Q: What does HSE06 on r2SCAN geometries give for a Ga atom (bonded to 4 O; 2.88 Å from the defect) at interstitial H (charge -1; as H on metal; nearest metals Ga at 1.6 Å, In at 1.9 Å, Ga at 2.9 Å, Ga at 3.3 Å and In at 3.6 Å) in amorphous indium gallium oxide with an atomic In:Ga ratio of 1:2 (remark: such values missed their lab check; a learned potential made the glass; usually not the lowest form at this charge)?
A: The ⁷¹Ga C_Q is -18.0 MHz.

Q: What does LAK on r2SCAN geometries give for a Ga atom (bonded to 4 O; to 5 O without the defect; 2.27 Å from the defect) at an O vacancy (charge 0; the missing O was bonded to 3 Ga; nearest metals Ga at 2.2 Å, Ga at 2.3 Å, Ga at 2.3 Å, Zn at 2.8 Å and Ga at 3.1 Å) in In-Ga-Zn oxide (amorphous, 1:4:1 metal atomic ratio) (remark: such values missed their lab check; a learned potential made the glass; includes a lasting rearrangement of the glass)?
A: The ⁷¹Ga C_Q is 14.4 MHz.

Task: estimate the DFT (r2SCAN) result for a Ga atom (bonded to 5 O; 2.24 Å from the defect) at interstitial H (charge +1; as a hydroxyl; nearest metals Ga at 2.2 Å, In at 2.6 Å, In at 2.6 Å, In at 2.7 Å and In at 2.7 Å) in amorphous indium gallium oxide with an atomic In:Ga ratio of 3:1 (remark: such values missed their lab check; a learned potential made the glass).
Answer: ⁷¹Ga C_Q 15.8 MHz and η$_Q$ 0.71

Q: What does LAK on r2SCAN geometries give for a Ga atom (bonded to 6 O; to 5 O without the defect; 3.91 Å from the defect) at an O vacancy (charge +2; the missing O was bonded to 4 Zn; nearest metals Zn at 2.3 Å, Zn at 2.5 Å, Zn at 2.7 Å, Zn at 2.7 Å and Ga at 3.3 Å) in amorphous gallium zinc oxide with an atomic Ga:Zn ratio of 1:1 (remark: such values missed their lab check; a learned potential made the glass)?
A: The ⁷¹Ga C_Q is -27.2 MHz.

Task: estimate the HSE06 on r2SCAN geometries result for a Ga atom (bonded to 4 O; 3.90 Å from the defect) at an O vacancy holding one H (charge +1; as H on metal; the missing O was bonded to 3 Ga; nearest metals Ga at 1.9 Å, Ga at 2.0 Å, Ga at 2.4 Å, Ga at 2.8 Å and Ga at 3.6 Å) in amorphous Ga$_2$O$_3$ (a-Ga$_2$O$_3$) (remark: such values missed their lab check; a learned potential made the glass).
Answer: ⁷¹Ga C_Q -11.4 MHz

Task: estimate the DFT (r2SCAN) result for a Ga atom (neighbours O at 1.82, 1.82, 1.87 and 1.91 Å; nearest metal Ga at 2.89 Å; 2.25 Å from the defect) at interstitial H (charge +1; as a hydroxyl; nearest metals Ga at 2.2 Å, Zn at 2.4 Å, Zn at 2.6 Å, Ga at 2.9 Å and In at 2.9 Å) in In-Ga-Zn oxide (amorphous, 2:1:3 metal atomic ratio) (remark: such values missed their lab check; a learned potential made the glass).
Answer: ⁷¹Ga C_Q -20.2 MHz and η$_Q$ 0.26

Q: What does HSE06 on r2SCAN geometries give for a Ga atom (bonded to 5 O; to 4 O without the defect; 3.62 Å from the defect) at an O vacancy (charge +2; the missing O was bonded to 3 Ga; nearest metals Ga at 2.2 Å, Ga at 2.3 Å, Ga at 2.3 Å, Ga at 3.4 Å and In at 3.4 Å) in amorphous indium gallium oxide with an atomic In:Ga ratio of 1:5 (remark: such values missed their lab check; a learned potential made the glass)?
A: The ⁷¹Ga C_Q is -24.7 MHz.

Task: estimate the HSE06 on r2SCAN geometries result for a Ga atom (bonded to 4 O; to 5 O without the defect; 3.69 Å from the defect) at an O vacancy with one H 3.9 Å away (charge +1; as H on metal; the missing O was bonded to 3 Ga; the metals nearest to the vacant site are Ga at 1.8 Å, Ga at 2.1 Å, Ga at 2.4 Å, Ga at 2.9 Å and Ga at 3.2 Å) in amorphous gallium zinc oxide with an atomic Ga:Zn ratio of 5:1 (remark: such values missed their lab check; a learned potential made the glass).
Answer: ⁷¹Ga C_Q -21.6 MHz

Task: estimate the LAK on r2SCAN geometries result for a Ga atom (bonded to 4 O; 3.28 Å from the defect) at an O vacancy with one H 3.4 Å away (charge -1; as H on metal; the missing O was bonded to 3 In and 1 Ga; the metals nearest to the vacant site are Ga at 1.5 Å, Zn at 1.9 Å, Ga at 2.2 Å, Zn at 3.2 Å and Ga at 3.3 Å) in amorphous InGaZnO$_4$ (a-InGaZnO$_4$) (remark: such values missed their lab check; a learned potential made the glass; metals trap two of the electrons, and in HSE06 such forms are almost never as stable as charge +1).
Answer: ⁷¹Ga C_Q 11.7 MHz

Task: estimate the DFT (r2SCAN) result for a Ga atom (bonded to 4 O; to 5 O without the defect; 3.18 Å from the defect) at interstitial H (charge -1; as H on metal; nearest metals Zn at 1.7 Å, Ga at 1.7 Å, Zn at 2.6 Å, Ga at 3.2 Å and In at 3.3 Å) in amorphous In-Ga-Zn oxide (In:Ga:Zn = 1:1:2) (remark: such values missed their lab check; a learned potential made the glass; usually not the lowest form at this charge; includes a lasting rearrangement of the glass).
Answer: ⁷¹Ga C_Q 15.7 MHz and η$_Q$ 0.07

Q: What does HSE06 on r2SCAN geometries give for a Ga atom (bonded to 4 O; 3.88 Å from the defect) at interstitial H (charge -1; as a hydroxyl; nearest metals Zn at 2.4 Å, In at 2.6 Å, In at 2.7 Å, In at 3.0 Å and In at 3.3 Å) in In-Ga-Zn oxide (amorphous, 4:1:1 metal atomic ratio) (remark: such values missed their lab check; a learned potential made the glass; metals trap two of the electrons, and in HSE06 such forms are almost never as stable as charge +1; includes a lasting rearrangement of the glass)?
A: The ⁷¹Ga C_Q is 37.2 MHz.

Task: estimate the HSE06 on r2SCAN geometries result for a Ga atom (bonded to 4 O at 1.82 to 1.90 Å) in amorphous gallium zinc oxide with an atomic Ga:Zn ratio of 2:1 (non-defective cell, melt-quench realization 8) (remark: such values missed their lab check; a learned potential made the glass).
Answer: ⁷¹Ga C_Q 15.2 MHz

Q: What does HSE06 on r2SCAN geometries give for a Ga atom (bonded to 4 O; 2.75 Å from the defect) at an O vacancy holding two H (charge +2; as one H on metal and a hydroxyl; the missing O was bonded to 2 Ga and 1 Zn; nearest metals Ga at 1.7 Å, Zn at 2.0 Å, Ga at 2.9 Å, Zn at 3.0 Å and Ga at 3.3 Å) in amorphous Ga-Zn oxide (Ga:Zn = 1:5) (remark: such values missed their lab check; a learned potential made the glass)?
A: The ⁷¹Ga C_Q is 25.3 MHz.

Task: estimate the HSE06 on r2SCAN geometries result for a Ga atom (bonded to 4 O; 3.41 Å from the defect) at interstitial H (charge +1; as a hydroxyl; nearest metals Ga at 2.4 Å, In at 2.6 Å, Ga at 2.7 Å, Ga at 2.7 Å and In at 3.2 Å) in In-Ga-Zn oxide (amorphous, 3:2:1 metal atomic ratio) (remark: such values missed their lab check; a learned potential made the glass; the sign means little, as η is near 1).
Answer: ⁷¹Ga C_Q -24.2 MHz

Q: What does LAK on r2SCAN geometries give for a Ga atom (bonded to 4 O; 2.57 Å from the defect) at an O vacancy (charge +2; the missing O was bonded to 3 In and 1 Ga; nearest metals In at 2.4 Å, In at 2.5 Å, Ga at 2.6 Å, In at 2.8 Å and Zn at 3.4 Å) in In-Ga-Zn oxide (amorphous, 5:1:6 metal atomic ratio) (remark: such values missed their lab check; a learned potential made the glass; the sign means little, as η is near 1)?
A: The ⁷¹Ga C_Q is -24.3 MHz.

Q: What does LAK on r2SCAN geometries give for a Ga atom (bonded to 4 O; 2.73 Å from the defect) at an O vacancy (charge +2; the missing O was bonded to 2 In and 1 Ga; nearest metals Ga at 2.0 Å, In at 2.3 Å, In at 2.5 Å, Ga at 2.7 Å and In at 3.0 Å) in amorphous In-Ga oxide (In:Ga = 2:1) (remark: such values missed their lab check; a learned potential made the glass)?
A: The ⁷¹Ga C_Q is 26.4 MHz.